Computed values

Formula  Symmetry  Functional  Result
Au2Ca8Pd  C2/m, No. 12  r2SCAN  states at the Fermi level 0.86 per eV per atom
GaMgMnRu  F-43m, No. 216  r2SCAN  reflectance (450 nm) 55 %; reflectance (550 nm) 56 %; reflectance (633 nm) 54 %; reflectance (650 nm) 53 %
Bi2RhS4Cl  C2/m  r2SCAN+rVV10  electrons per atom (filled shells, Bi 6s) 1.9; band centre from the valence band top (filled shells, Bi 6s) -10.23 eV; electrons per atom (filled shells, Bi 6p) 2.2; electrons per atom (filled shells, Rh 4d) 7.8; band centre from the valence band top (filled shells, Rh 4d) -2.54 eV; electrons per atom (filled shells, S 3p) 4.5
AlCr8Nb3  P3m1, No. 156  r2SCAN  calculated band gap 0.00 eV